- isolated neutral Si–Os atom pair, lowest-lying state found, unrestricted orbitals: scalar-relativistic r²SCAN net number of unpaired spins (1.2 Å apart) 0.00, net number of unpaired spins (1.4 Å apart) 2, net number of unpaired spins (1.5 Å apart) 2, net number of unpaired spins (1.6 Å apart) 2, net number of unpaired spins (1.8 Å apart) 2, net number of unpaired spins (2 Å apart) 2
- isolated neutral Al–Ar atom pair, lowest-lying state found, unrestricted orbitals: scalar-relativistic Hartree-Fock (remark: unlike r2SCAN's) net number of unpaired spins (0.4 Å apart) 3
- an isolated pair of neutral Cr and Sr atoms, lowest electronic state found, spin-unrestricted: scalar-relativistic r²SCAN net number of unpaired spins (0.25 Å apart) 0.00, net number of unpaired spins (0.3 Å apart) 0.00, net number of unpaired spins (0.35 Å apart) 4, net number of unpaired spins (0.4 Å apart) 4, net number of unpaired spins (0.45 Å apart) 4, net number of unpaired spins (0.5 Å apart) 0.00
- isolated neutral B–Ta atom pair, lowest-lying state found, unrestricted orbitals: scalar-relativistic ωB97M-V (remark: unlike r2SCAN's) net number of unpaired spins (1.4 Å apart) 0.00, net number of unpaired spins (1.8 Å apart) 2
- isolated neutral Li–Ca atom pair, lowest-lying state found, unrestricted orbitals: scalar-relativistic MP2 (remark: unlike r2SCAN's) net number of unpaired spins (1.6 Å apart) 1
- isolated neutral B–Bi atom pair, lowest-lying state found, unrestricted orbitals: scalar-relativistic r²SCAN (remark: spin-contaminated, so the true ground state's may differ) net number of unpaired spins (0.2 Å apart) 0.00
- an isolated pair of neutral Ni and In atoms, lowest electronic state found, spin-unrestricted: scalar-relativistic r²SCAN net number of unpaired spins (1.3 Å apart) 1, net number of unpaired spins (1.4 Å apart) 1, net number of unpaired spins (1.5 Å apart) 1, net number of unpaired spins (1.6 Å apart) 1, net number of unpaired spins (1.8 Å apart) 1, net number of unpaired spins (2 Å apart) 1
- isolated neutral Br–Bi atom pair, lowest-lying state found, unrestricted orbitals: scalar-relativistic r²SCAN net number of unpaired spins (0.35 Å apart) 2, net number of unpaired spins (0.4 Å apart) 4, net number of unpaired spins (0.45 Å apart) 4, net number of unpaired spins (0.5 Å apart) 4, net number of unpaired spins (0.6 Å apart) 4, net number of unpaired spins (0.7 Å apart) 2
- isolated neutral Mo–Mo diatomic system, lowest-lying state found, unrestricted orbitals: scalar-relativistic ωB97M-V (remark: unlike r2SCAN's) net number of unpaired spins (0.3 Å apart) 0.00, net number of unpaired spins (0.4 Å apart) 2, net number of unpaired spins (0.5 Å apart) 0.00, net number of unpaired spins (0.6 Å apart) 0.00, net number of unpaired spins (0.7 Å apart) 0.00
- an isolated pair of neutral In and Bi atoms, lowest electronic state found, spin-unrestricted: scalar-relativistic PBE0 (remark: unlike r2SCAN's) net number of unpaired spins (0.45 Å apart) 2, net number of unpaired spins (0.5 Å apart) 2
- isolated neutral He–Ti atom pair, lowest-lying state found, unrestricted orbitals: scalar-relativistic Hartree-Fock (remark: unlike r2SCAN's) net number of unpaired spins (0.125 Å apart) 6, net number of unpaired spins (0.25 Å apart) 2, net number of unpaired spins (0.3 Å apart) 2, net number of unpaired spins (0.35 Å apart) 2, net number of unpaired spins (1.1 Å apart) 2, net number of unpaired spins (1.2 Å apart) 2
- isolated neutral Sn–Re atom pair, lowest-lying state found, unrestricted orbitals: scalar-relativistic Hartree-Fock (remark: unlike r2SCAN's) net number of unpaired spins (1.5 Å apart) 3, net number of unpaired spins (1.6 Å apart) 5